Computed values

When Br substituting for O (3-fold site) in LuSeO3F (space group P21/m) (1 in 12) is calculated with HISS (remark: doubtful: differences from other cells or methods may come from unequal k-meshes, smearings or other settings), the largest local magnetic moment (spin contribution) is 0.171 Bohr magnetons.
We ran GAM on MnAuO3 (space group P2_1/m) (remark: not the ground state) and found that its largest local magnetic moment (spin contribution) is 3.765 Bohr magnetons.
When BaMnPtO6 (space group P312) is calculated with LDA+U, the largest local magnetic moment (spin contribution) is 2.769 Bohr magnetons.
When a (001) slab of PbFCl-type NdSF (6.8 Å thin film) is calculated with r2SCAN, the largest local magnetic moment (spin contribution) is 2.990 Bohr magnetons.
When La3MnAlS7 (space group P6_3) is calculated with TASK (remark: not the ground state), the largest local magnetic moment (spin contribution) is 4.488 Bohr magnetons.
We ran BEEF-vdW on a sheet of CdMn2Br6 (space group P-31m) (2 layers) and found that its largest local magnetic moment (spin contribution) is 4.454 Bohr magnetons.
When a (11-20) slab of SrPuO4 (space group R-3m) (3.9 Å thin film) is calculated with HSE06, the largest local magnetic moment (spin contribution) is 2.017 Bohr magnetons.
We ran HISS on FrRbMnF6 (space group F-43m) and found that its largest local magnetic moment (spin contribution) is 2.684 Bohr magnetons.
We ran r2SCAN on MnNi2S6 (space group C2/m) and found that its largest local magnetic moment (spin contribution) is 3.037 Bohr magnetons.
When a neutral Nb interstitial in Ba2BiNbO6 (space group R3) (30-atom cell) is calculated with r2SCAN, the largest local magnetic moment (spin contribution) is 0.305 Bohr magnetons.
We ran r2SCAN on a (10-10) slab of CsVI3 (space group P6_3/mmc) (13.8 Å thin film) (remark: not the ground state) and found that its largest local magnetic moment (spin contribution) is 2.790 Bohr magnetons.
We ran PBEsol+U on Mg3MnO4 (space group Cmmm) and found that its largest local magnetic moment (spin contribution) is 4.586 Bohr magnetons.